Calculations on the gas-phase insertion Zn(CH3)2 + SiF2 → Zn(SiF2CH3)(CH3) with PW6B95-D3(BJ)//ωB97X-D3(BJ) yield a reaction enthalpy at 298 K of -166.1 kJ/mol. Calculations on the gas-phase reaction Ru(EtCp)Et(CO)2 + SiH4 → Ru(EtCp)H(CO)2 + SiH3Et with ωB97M(2)//PBE0-D3(BJ) (remark: not checked against measurements) yield a reaction enthalpy at 298 K of -56.5 kJ/mol. With CCSD(T)//ωB97X-D3(BJ), we obtain for the exchange reaction WOCl4(g) + SiH2I2(g) → WOCl3I(g) + SiH2ClI(g) (remark: not checked against measurements) a reaction enthalpy at 298 K of -8.1 kJ/mol. With CCSD(T)//PBE0-D3(BJ), we obtain for the gas-phase reaction Pt(CH3)3Cp → Pt(CH3)3 + Cp (remark: not checked against measurements) a reaction enthalpy at 298 K of 322.6 kJ/mol. Calculations on the gas-phase reaction B(OiPr)3 + H2O → B(OH)(OiPr)2 + iPrOH with ωB97M(2)//PBE0-D3(BJ) (remark: not checked against measurements) yield a reaction enthalpy at 298 K of 8.6 kJ/mol. Calculations on the gas-phase reaction InCl2(NEt2) → InCl2(NHEt) + C2H4 with CCSD(T)//PBE0-D3(BJ) (remark: not checked against measurements) yield a reaction enthalpy at 298 K of 74.4 kJ/mol. Calculations on the exchange reaction WCl6(g) + Si2H6(g) → WHCl5(g) + SiH3SiH2Cl(g) with PW6B95-D3(BJ)//ωB97X-D3(BJ) (remark: not checked against measurements) yield a reaction enthalpy at 298 K of 1.8 kJ/mol. With r²SCAN-D4//PBE0-D3(BJ), we obtain for the gas-phase reaction IrCp(cod) + NH3 → Ir(NH2)(cod) + CpH (cod: 1,5-cyclooctadiene) (remark: not checked against measurements; a species has a lower, rearranged form) a reaction enthalpy at 298 K of 208.2 kJ/mol. Calculations on the gas-phase reaction AlH(CH3)I → AlI + CH4 with RPBE//PBE0-D3(BJ) (remark: not checked against measurements) yield a reaction enthalpy at 298 K of 37.3 kJ/mol.